We ran r2SCAN+rVV10 on an isolated Cu adatom on Al(111) whose top layer contains Ti at a fraction of 1/4 (remark: not checked against measurements; the adatom is metastable, as it's lower once it enters or rearranges the surface; the added element's arrangement is assumed) and found that its hopping diffusion barrier in the easiest direction is 0.188 eV.
We ran r2SCAN+rVV10 on a single Ir adatom on Pt(111) under 1.5% of biaxial tension (remark: not checked against measurements; functionals disagree on its spin; the slab's magnetism may be an artefact) and found that its hopping diffusion barrier in the easiest direction is 0.526 eV.
We ran DFT-PBEsol on a single Fe atom adsorbed on monolayer MoSe2 (remark: the same calculation in r2SCAN+rVV10 missed its lab check on barriers) and found that its hopping diffusion barrier in the easiest direction is 0.933 eV.
When a single Sn atom adsorbed on monolayer 1T-PtS2 is calculated with DFT-PBEsol (remark: the same calculation in r2SCAN+rVV10 missed its lab check on barriers), the hopping diffusion barrier in the easiest direction is 0.066 eV.
When a single Ta atom adsorbed on monolayer WSe2 is calculated with HSE06//r2SCAN+rVV10 (remark: the same calculation in r2SCAN+rVV10 missed its lab check on barriers; the adatom is metastable, as it's lower once it enters or rearranges the surface; it may sink or react before it hops), the hopping diffusion barrier in the easiest direction is 0.593 eV.
When a single Na adatom on Si(100)-(2×1), with one Cl on each dimer atom is calculated with HSE06//r2SCAN+rVV10 (remark: the same calculation in r2SCAN+rVV10 missed its lab check on barriers; may depend on the cell and k-mesh), the hopping diffusion barrier in the easiest direction is 0.560 eV.
When an isolated W adatom on Ta(110) whose top layer contains Zr at a fraction of 1/4 is calculated with r2SCAN+rVV10 (remark: not checked against measurements; the slab's magnetism may be an artefact; the added element's arrangement is assumed), the hopping diffusion barrier in the easiest direction is 1.616 eV and the barrier for exchange with a surface atom is 2.121 eV.
We ran rev-vdW-DF2 on a single Re adatom on monolayer 1T-HfS2 (remark: the same calculation in r2SCAN+rVV10 missed its lab check on barriers) and found that its hopping diffusion barrier in the easiest direction is 0.708 eV.
When a Pb monomer on Ir(100) is calculated with r2SCAN+rVV10 (remark: this method missed its lab check on barriers), the hopping diffusion barrier in the easiest direction is 0.543 eV.
When a single H adatom on bare α-quartz SiO2(0001), closed by siloxane bridges is calculated with DFT-PBEsol (remark: the same calculation in r2SCAN+rVV10 missed its lab check on barriers; the search for paths was incomplete), the hopping diffusion barrier in the easiest direction is 0.002 eV.
We ran rev-vdW-DF2 on an isolated Zr atom on the clean (101) surface of anatase-phase TiO2 (remark: the same calculation in r2SCAN+rVV10 missed its lab check on barriers; the adatom is metastable, as it's lower once it enters or rearranges the surface) and found that its hopping diffusion barrier in the easiest direction is 1.743 eV.
When a Ti monomer on Rh(111) is calculated with DFT-PBEsol (remark: the same calculation in r2SCAN+rVV10 missed its lab check on barriers), the hopping diffusion barrier in the easiest direction is 0.313 eV.
We ran r2SCAN+rVV10 on a single Cr adatom on clean NiSi(010) (Pnma setting with b as the shortest axis) (remark: this method missed its lab check on barriers; the adatom is metastable, as it's lower once it enters or rearranges the surface; the thin slab distorts; the surface is metastable, as it has a lower form) and found that its hopping diffusion barrier in the easiest direction is 0.882 eV and its hopping diffusion barrier in the second easiest direction is 1.442 eV.
We ran DFT-PBEsol on a single Mo atom adsorbed on monolayer 1T-ZrS2 (remark: the same calculation in r2SCAN+rVV10 missed its lab check on barriers; assumes that the spin changes freely along the path) and found that its hopping diffusion barrier in the easiest direction is 1.612 eV.
We ran r2SCAN+rVV10 on a Pt monomer on Cu(110) (remark: this method missed its lab check on barriers) and found that its hopping diffusion barrier in the easiest direction is 0.507 eV, its hopping diffusion barrier in the second easiest direction is 2.131 eV and its barrier for exchange with a surface atom is 0.310 eV.
We ran rev-vdW-DF2 on a single Mn adatom on monolayer WS2 under 3% of biaxial tension (remark: the same calculation in r2SCAN+rVV10 missed its lab check on barriers; a closer site of lower spin may have been missed; functionals disagree on its spin) and found that its hopping diffusion barrier in the easiest direction is 0.222 eV.
We ran rev-vdW-DF2 on Sb_1 on clean NiAl(110) (remark: the same calculation in r2SCAN+rVV10 missed its lab check on barriers) and found that its hopping diffusion barrier in the easiest direction is 0.486 eV and its hopping diffusion barrier in the second easiest direction is 0.565 eV.
We ran RPBE on an isolated Ru adatom on 1 ML pseudomorphic Cu/Ru(0001) (remark: not checked against measurements; the adatom is metastable, as it's lower once it enters or rearranges the surface; it may sink or react before it hops; it's partly embedded in the top layer; the added element's arrangement is assumed) and found that its hopping diffusion barrier in the easiest direction is 0.436 eV.
When a single Ga adatom on Zn(0001) is calculated with r2SCAN+rVV10 (remark: this method missed its lab check on barriers), the hopping diffusion barrier in the easiest direction is 0.020 eV.
We ran r2SCAN+rVV10 on a single Al adatom on Mo(211) (remark: this method missed its lab check on barriers; the slab's magnetism may be an artefact) and found that its hopping diffusion barrier in the easiest direction is 0.452 eV, its hopping diffusion barrier in the second easiest direction is 1.881 eV and its barrier for exchange with a surface atom is 1.746 eV.
We ran RPBE on a Ta monomer on Pd(100) (remark: the same calculation in r2SCAN+rVV10 missed its lab check on barriers; the adatom is metastable, as it's lower once it enters or rearranges the surface; the program warned about an electronic state; the slab's magnetism may be an artefact) and found that its hopping diffusion barrier in the easiest direction is 1.868 eV and its barrier for exchange with a surface atom is 0.108 eV.
When Bi_1 on clean RuAl(110) is calculated with rev-vdW-DF2 (remark: the same calculation in r2SCAN+rVV10 missed its lab check on barriers), the hopping diffusion barrier in the easiest direction is 0.526 eV.
When a single Al adatom on Os(0001) is calculated with r2SCAN+rVV10 (remark: this method missed its lab check on barriers), the hopping diffusion barrier in the easiest direction is 0.278 eV.
When a single Y adatom on unpassivated Ti-terminated TiN(111) is calculated with r2SCAN+rVV10 (remark: this method missed its lab check on barriers; the program warned about an electronic state; the slab's magnetism may be an artefact), the hopping diffusion barrier in the easiest direction is 0.076 eV.